Computed values

a W vacancy near the interface of amorphous HfO2 on monolayer WSe2, 3.2 Å into the monolayer WSe2 from interface 1, at a site bonded to 6 Se / HSE06+D3(BJ) (remark: one site in one model; the carrier is trapped on other atoms nearby; not converged with the cell's size; a broken-symmetry spin state; this method missed its lab check) / transition level above valence band of monolayer WSe2 (-2/-4) 1.04 eV / transition level below conduction band of monolayer WSe2 (-2/-4) 0.71 eV / transition level above valence band of amorphous HfO2 (-2/-4) 3.40 eV / transition level below conduction band of amorphous HfO2 (-2/-4) 2.16 eV
missing Se atom near the interface between an amorphous Al2O3 overlayer and monolayer WSe2, z = 1.6 Å into the WSe2 monolayer, with z = 0 at interface 1 / HISS (remark: one site in one model; includes a wider rearrangement of the stack; the same calculation in HSE06 missed its lab check) / transition level above valence band of monolayer WSe2 (0/-1) 1.16 eV